Simulation summary

1. Al6 Co1 Ni1 (No. 160): PBEsol+DMFT maximum dynamically screened moment of a d shell in the paramagnetic state 0.680 Bohr magnetons, largest instantaneous d-shell magnetic moment 1.530 Bohr magnetons, quasiparticle mass enhancement 1/Z 1.607
2. Ag2 Co1 S4 Sn1 (No. 82), (001) biaxial strain, ε = -1%: PBEsol+DMFT maximum dynamically screened moment of a d shell in the paramagnetic state 2.774 Bohr magnetons, largest instantaneous d-shell magnetic moment 2.830 Bohr magnetons